Calculated properties

When the reaction GeH3* + H* → GeH2* + H2(g) (elimination from an adsorbed fragment; the group's H leaves with the other site's H) at the two atoms of one dimer (Ge-GeH3 and Ge-H) on otherwise H-covered Ge(001)-2×1 (2.56 nm² cell) is calculated with HSE06-D3(BJ)//r2SCAN+rVV10 (remark: not checked against measurements; a lower path may exist; may be too high, as the path was followed without spin), the E$_a$ is 2.06 eV.
When the reaction SiH4(g) + H* → SiH3* + H2(g) (exchange with a surface group; the molecule's H atom bonds to the surface group's H atom, and the rest of the molecule stays on the surface) at a surface N adatom on H-covered AlN(0001) surface with (2×2) periodicity and N adatoms (1.00 nm² cell) is calculated with ωB97M-V//r2SCAN+rVV10 (remark: not checked against measurements), the activation energy from the adsorbed state is 2.81 eV, the transition state energy with respect to the isolated reactants is 2.50 eV and the overall energy barrier including desorption (largest rise from any state to a later one) is 2.81 eV.
When the reaction H* + H* → H2(g) (recombinative desorption) at neighbouring atoms of two dimers in one row (Ge-H and Ge-H) on otherwise clean Si(001)-2×1, with its top three layers of Ge (2.36 nm² cell) is calculated with r2SCAN+rVV10 (remark: this method missed its lab check on barriers; a state with two lone dangling bonds may have a lower, spin-polarized form), the E$_a$ is 1.86 eV and the backward barrier from the adsorbed products is 0.70 eV.
We ran rev-vdW-DF2//r2SCAN+rVV10 on the reaction O-[C3H9Si]* + Ru(acac)2(CO)2 → O-Ru(acac)(CO)2* + [C3H9Si]acac (Ru(acac)2(CO)2 = bis(acetylacetonato)dicarbonylruthenium) at a full inhibitor layer of (dimethylamino)trimethylsilane (bound by SiMe3(NMe2) + H* → SiC3H9* + C2H7N; 2.8 per nm²), less one molecule per cell, on a-SiO$_2$ (4.1 OH/nm²) (1.45 nm² cell) (remark: not checked against measurements; a higher saddle may lie on the way; crowded by its periodic images; one patch of a glass that a learned potential made; the slab has a lower form) and found that its activation barrier from the adsorbed state is 3.18 eV.